| compound | symmetry | system | method | result |
|---|---|---|---|---|
| HfInTe₅Y | P1 | - | r2SCAN+rVV10 | calculated band gap 0.0 eV |
| Cu4PdAl5O10 | R-3m | - | DFT (r2SCAN) | modulus of rigidity (G) 90 GPa; elastic modulus 234 GPa |
| calcite-type aluminum orthoborate | - | - | derived from r2SCAN and from AFQMC on cohesion (with the RPA's size correction) | cohesive energy per unit volume (AFQMC) 0.834 eV/Å³ |
| WReB2 | I41md | - | DFT (r2SCAN) | modulus of rigidity (G) 151 GPa; elastic modulus 399 GPa |
| Ac₂MnNiO₆ | R3̄ | - | r2SCAN+U | volumetric mass density 9.07 g/cc; signed distance to the hull of all other phases (positive above) -48 meV per atom |
| Cr₂GeMn | P4̄2m | - | DFT (r2SCAN) | volumetric mass density 6.46 g/cc; signed distance to the hull of all other phases (positive above) 122 meV per atom; E_coh 3.48 eV/atom; DOS(EF) 0.30 per eV per atom |
| Li2GeIrO6 | Pnn2 | - | hybrid DFT (HSE06) | ΔHf -1.4 eV/atom |
| Al₅N₃O₃ | Pmm2 | - | DFT (r2SCAN) | volume per atom 11 Å³ per atom |
| MgCo2Be8Si | R3m | - | DFT (r2SCAN) | magnetization M 0.0 μ_B/atom |
| Br₂Hf₂Se | P6₃/mmc | - | r2SCAN+D4 | volume per atom 23 Å³ per atom |
| BiSb | C2/m | (401) surface | r2SCAN+D4 | work function 4.2 eV |
| B₃LuO₆ | Ibam | - | DFT (r2SCAN) | volumetric mass density 5.29 g/cc; signed distance to the hull of all other phases (positive above) 23 meV per atom; E_coh 6.89 eV/atom |